- BaCa$_{4}$Co$_{2}$N$_{4}$ (P4/ncc, #130): DFT-r2SCAN net spin moment 0.0 μB per atom
- Ba2BiTe (Cmcm): r2SCAN+rVV10 net spin moment 0.0 μB per atom
- Mn$_{3}$Pd$_{4}$Sn (I4/mmm, #139): DFT-r2SCAN net spin moment 0.6 μB per atom
- AtGd$_{3}$S$_{8}$Si$_{2}$ (C2/c, #15): DFT-r2SCAN net spin moment 0.0 μB per atom
- C$_{16}$H$_{20}$CuN$_{4}$O$_{6}$ (P$\bar{1}$, #2): r2SCAN+rVV10 net spin moment 0.0 μB per atom
- Br$_{6}$CsSnTi (C2, #5): r2SCAN+U+rVV10 net spin moment 0.1 μB per atom
- Fe$_{4}$Rh (C2/m, #12): DFT-r2SCAN net spin moment 2.4 μB per atom; vs observed: Fe0.8Rh0.2 (alloy): saturation moment per atom 2.42 μB
- CrIn$_{2}$S$_{6}$Y (R3, #146): DFT-r2SCAN net spin moment 0.0 μB per atom
- CoNi$_{2}$Pt (Cm, #8): DFT-r2SCAN net spin moment 0.9 μB per atom
- Cl$_{2}$Co$_{2}$O$_{5}$Sr$_{3}$ (Imm2, #44): r2SCAN+U net spin moment 0.0 μB per atom
- PdPt$_{2}$V (I4/mmm, #139): DFT-r2SCAN net spin moment 0.0 μB per atom
- CaMn4Al8 (I4/mmm): DFT-r2SCAN net spin moment 0.0 μB per atom